First-principles data

Ge–H bond rupture by H2O attack on the Ge model cluster Ge(GeH3)(OH)2–H in liquid water, neat H₂O, associative path, 3 added explicit H₂O
functional: LC-ωPBE-D3(BJ)/SMD//B3LYP-D4
remark: this method missed its lab check
Gibbs energy of the reactant complex relative to the separated reactants (25 °C): 12.3 kJ/mol
Gibbs energy of the intermediate relative to the separated reactants (adduct, 25 °C): 104.8 kJ/mol
Gibbs energy of the second transition state relative to the separated reactants (Ge-H breaks and H transfer, 25 °C): 151.4 kJ/mol
Gibbs energy of the product complex relative to the separated reactants (25 °C): -0.9 kJ/mol

defective SrTiO3 in the perovskite structure with 1 O vacancy and 1 Ti-site Mg per 8 f.u., most favorable arrangement found, cell and ions relaxed, space group P1, referred to pseudo-cubic axes a ≤ b ≤ c
functional: r2SCAN+rVV10
remark: not checked against measurements; the cell is polar, so this may be a frozen ferroelectric's response; its symmetry isn't settled; omits the quantum motion that keeps real SrTiO3 non-polar; includes local shifts around the defects
ionic polarization from formal charges: 3.4 μC/cm²

slab model of the monoclinic HfO2 (100) surface (P21/c, free-standing, 7 cation layers), unpassivated
functional: r2SCAN+rVV10
remark: not checked against measurements
spacing between cation layers 1 and 2 (counted from the face with the higher vacuum level): 2.188 Å
spacing between cation layers 2 and 3 (counted from the face with the higher vacuum level): 2.785 Å
spacing between cation layers 3 and 4 (counted from the face with the higher vacuum level): 2.234 Å
spacing between cation layers 4 and 5 (counted from the face with the higher vacuum level): 2.781 Å
spacing between cation layers 5 and 6 (counted from the face with the higher vacuum level): 2.206 Å
spacing between cation layers 6 and 7 (counted from the face with the higher vacuum level): 2.733 Å

InP (F-43m), Al on In's site at the intrinsic stacking fault on (111), charge 0
functional: r2SCAN (VASP)
remark: not checked against measurements; no larger than its uncertainty
change in the fault energy per 1% of sites (of the In sites, estimated for a dilute random solution): 0.0 mJ/m²

gas-phase reaction Sc(vinyl)3 → Sc(vinyl)2 + vinyl
functional: PBE0-D3(BJ)
Sc-C distance to the leaving ligand in the reactant: 2.141 Å
total Wiberg-Mayer bond order to the leaving ligand: 0.70
relaxed force constant of the bond that breaks: 195 N/m
Bader charge on the leaving ligand in the reactant: -0.62 e
electronic dissociation energy to unrelaxed fragments: 381 kJ/mol

surface reaction Mo(NH3)F4(ads) → Mo(NH3)F3(ads) + F(ads) on the Mo/N-terminated (001) plane of β-Mo2N
functional: harmonic transition-state theory on rev-vdW-DF2
remark: this method missed its lab check on barriers
log10 of the forward rate constant in s⁻¹ (200 °C): 1.6
log10 of the forward rate constant in s⁻¹ (300 °C): 3.5
log10 of the forward rate constant in s⁻¹ (400 °C): 4.9
log10 of the backward rate constant in s⁻¹ (300 °C, per site at unit coverages): 5.2

amorphous Si3N4 with 4.3 NH2 and 4.3 NH per nm², benzotriazole adsorbed, 1.16 nm² cell
functional: ωB97M-V//r2SCAN+rVV10
remark: not checked against measurements; one patch of a glass that a learned potential made; the slab has a lower form
molecular adsorption energy (negative if bound): -1.14 eV

gaseous SiEt(OMe)3, name: ethyltrimethoxysilane
functional: ωB97X-D3(BJ)
Si-C distance (center to ligand): 1.854 Å
Si-O distance (center to ligand): 1.637 Å
smallest C-Si-O angle: 107 degrees
largest C-Si-O angle: 113 degrees
smallest O-Si-O angle: 106 degrees
largest O-Si-O angle: 111 degrees

reaction Ti(CH3CH(CH3)O)4(g) + 3 Al(CH3)3(g) → Al3Ti(s) + 4 CH3C(CH3)O(g) + 3 CH3CCH(g) + 19/2 H2(g)
functional: ωB97M(2) with measured sublimation enthalpies and rev-vdW-DF2's formation energy of the solid
remark: the same calculation in ωB97M-V missed its lab check
reaction enthalpy at 298 K: 12.87 eV

dimerized Si(100)-(2×1) surface saturated with one H atom per dimer atom, reaction Mo(MeCp)(CO)2(NO) → Mo(MeCp)(CO)(NO)* + CO (Mo(MeCp)(CO)2(NO) = dicarbonyl(methylcyclopentadienyl)(nitrosyl)molybdenum), supercell area of 1.18 nm²
functional: rev-vdW-DF2//r2SCAN+rVV10
remark: r2SCAN+rVV10 missed its lab check on barriers
activation barrier (from the adsorbed state): 1.49 eV
transition-state energy (relative to the separated reactants): 0.96 eV

Ti(CH3CH(CH2)O) adsorbed on Si/Ti-terminated C54-TiSi2(131) (axes a < b < c)
functional: rev-vdW-DF2
net Bader charge on the adsorbate: 0.32 e
work function change on adsorption (one adsorbate per 1.11 nm²): -0.35 eV
highest harmonic wavenumber of the adsorbate: 3030 cm-1

first transition state in the aqueous oxidation of the Si-H bond of Si(GeH3)(SiH3)(OH)-H (a cluster model of SiGe) by peracetic acid, 3 further explicit waters, etchant at 1 mol/L, multistep oxidation; at this point: Si-O forms and 2 H transfers
functional: ωB97M-V/SMD//B3LYP-D4
Si-H Wiberg bond order (bond to the leaving group): 0.88
intrinsic atomic orbital charge on the central Si: 0.74 e
intrinsic atomic orbital charge on the leaving H: -0.17 e
Si-O Wiberg bond order (forming bond): 0.34

H at the (221)[1-10] Σ9 STGB of fcc Cu, solute concentration per unit boundary area: 1.3 nm⁻²
functional: PBEsol
remark: the same calculation in r2SCAN missed its lab check
segregation energy from its most stable site in bulk Cu (negative if bound) (most stable site): -0.18 eV

a shorted capacitor of wurtzite Al0.75Y0.25N (0001) between Nb-ended NbN(111) electrodes, 8 cation planes thick, ordered alloy with zigzag chains of the rarer cation, rock-salt NbN strained to fit the film, abrupt single-domain model, at the interface that the polarization points away from
functional: r2SCAN+rVV10
remark: not checked against measurements; the electrode is strained by up to 7.4%; an electrode reconstructed
areal density of contacts from the film's Y to the electrode's Nb: 8.1 per nm²
shortest length of contacts from the film's Y to the electrode's Nb: 3.20 Å
mean length of contacts from the film's Y to the electrode's Nb: 3.26 Å

cassiterite (tin dioxide), aluminum substituting for tin, charge 0, spin 1/2, about C2v symmetry, nucleus: Sn with 6 O at 2.06 to 2.11 Å, 4.8 Å from the atom with the most spin
functional: DD-PBE0 on HSE06 geometries
remark: the isotropic part lacks core polarization
isotropic ¹¹⁹Sn hyperfine coupling a: 10.1 MHz
axial ¹¹⁹Sn hyperfine coupling b (A∥ = a + 2b): 0.41 MHz

S substituting for one Cu atom at a depth of 1.0 Å in Al-terminated θ-CuAl2(001), S moves off-site on relaxation
functional: rev-vdW-DF2
remark: this method missed its lab check on pure metals; reference state: a host atom moved far off its site
segregation energy (from the like site 3.5 Å deep, negative if this site is favored): -2.22 eV